Computed values

[GGA-PBEsol] zinc metagermanate ilmenite, Au_Zn, 1 of 8 replaced: net spin moment of the cell = 1 μB, largest spin moment on one atom = 0.506 μB
[DFT-LDA] Br5 Fr2 Na3 (C2/m), neutral O_i, 30 atoms/cell: net spin moment of the cell = 2 μB
[r2SCAN meta-GGA] Co12 Hf2 Si7 (P-6), neutral V_Co (9-fold site), 42 atoms/cell (remark: doubtful: the moment doesn't fit the electron count, so bands are partly filled on this k-mesh): net spin moment of the cell = 10.36 μB, largest spin moment on one atom = 1.357 μB
[r2SCAN meta-GGA] B1 uranium monoarsenide, Zn_As, 1 of 16 replaced (remark: doubtful): net spin moment of the cell = 40 μB
[r2SCAN-L] NaCl-type gallium mononitride, Co_Ga, dopant: Co, 25% (remark: doubtful: the moment doesn't fit the electron count, so bands are partly filled on this k-mesh): net spin moment of the cell = 0.768 μB, largest spin moment on one atom = 0.881 μB
[r2SCAN meta-GGA] CsKO2 (C2/c), Ca substituting for K, 1 in 8: net spin moment of the cell = 1 μB, largest spin moment on one atom = 0.038 μB
[r2SCAN+D3(BJ)] D022 VPt3 (I4/mmm), As substituting for Pt (site 2 of 2), 1 in 24 (remark: doubtful): net spin moment of the cell = 10.68 μB
[GGA-PBEsol] Re2 Se1 Te3 (P-1), neutral Re_i, 36 atoms/cell (remark: doubtful): net spin moment of the cell = 0.000 μB, largest spin moment on one atom = 0.000 μB
[HLE16] In1 Pd2 Sb1 Ti2 (Fdd2), Cd_In, 1 of 4 replaced (remark: doubtful): net spin moment of the cell = 0.373 μB, largest spin moment on one atom = 0.088 μB
[mBEEF] Al1 Ga1 In2 P4 (Pc), neutral In_P (next to 1 Al, 2 Ga and 1 In), 32 atoms/cell (remark: doubtful: the moment doesn't fit the electron count, so bands are partly filled on this k-mesh): net spin moment of the cell = 1.333 μB, largest spin moment on one atom = 0.211 μB
[r2SCAN+D3(BJ)-ATM] In2Ga3Al2Sb7 (Imm2), neutral Al interstitial, 28-atom cell (remark: doubtful): net spin moment of the cell = 0.097 μB, largest spin moment on one atom = 0.017 μB
[PBEsol+D3(BJ)] Ge1 N8 Si2 Sn3 (R3m), neutral Si_N (next to 1 Ge), 28 atoms/cell (remark: doubtful): net spin moment of the cell = 0.241 μB, largest spin moment on one atom = 0.067 μB
[GGA-PBEsol] C3 Lu2 N6 (R-3c), Cd_Lu, 1 of 8 replaced (remark: doubtful: the moment doesn't fit the electron count, so bands are partly filled on this k-mesh): net spin moment of the cell = 0.751 μB, largest spin moment on one atom = 0.029 μB
[DFT-LDA] Al3 In1 N4 (P21), C_N (site 1 of 4), 1 of 16 replaced: net spin moment of the cell = 1 μB, largest spin moment on one atom = 0.530 μB
[GGA-PBEsol] wolframite-type magnesium molybdate (P2/c), Fe_Mo, 1 of 4 replaced: net spin moment of the cell = 2 μB, largest spin moment on one atom = 1.446 μB
[TASK] α-diarsenic tritelluride (C2/m), Ta_As (6-fold site), 1 of 12 replaced (remark: doubtful): net spin moment of the cell = 2 μB, largest spin moment on one atom = 1.147 μB
[GGA-PBEsol] FeSi2 (Cmce), Ag substituting for Fe (site 2 of 2), 1 in 8 (remark: doubtful): net spin moment of the cell = 0.235 μB, largest spin moment on one atom = 0.066 μB
[HSE06 hybrid DFT] CoS (P-3m1), Bi substituting for Co, 1 in 18: net spin moment of the cell = 34 μB, largest spin moment on one atom = 2.481 μB
[r2SCAN+D3(BJ)] Fr2LaAgBr6 (Fm-3m), neutral Br vacancy, 40-atom cell: net spin moment of the cell = 1 μB, largest spin moment on one atom = 0.324 μB
[GGA-PBEsol] RbLiAg2Br4 (I222), Cd substituting for Ag, 1 in 8 (remark: doubtful: the moment doesn't fit the electron count, so bands are partly filled on this k-mesh): net spin moment of the cell = 0.778 μB, largest spin moment on one atom = 0.188 μB
[PBEsol+SOC] SrCaU2O8 (P2/m), N substituting for O (site 2 of 4), 1 in 16: net spin moment of the cell = 0.964 μB, largest spin moment on one atom = 0.446 μB, largest orbital moment on one atom, in size = 0.086 μB
[r2SCAN meta-GGA] Cl6 Cs1 In1 Pb1 (P312), Sn_In, dopant: Sn, 16.7%: net spin moment of the cell = 1 μB, largest spin moment on one atom = 0.308 μB
[DFT-LDA] S2 Se1 Te1 W2 (P3m1), neutral V_S (site 3 of 4), 36 atoms/cell: net spin moment of the cell = 0.000 μB, largest spin moment on one atom = 0.000 μB
[SCAN+rVV10] Ba2 O9 V3 (P21), W_V (site 2 of 3), 1 of 6 replaced: net spin moment of the cell = 3 μB, largest spin moment on one atom = 1.447 μB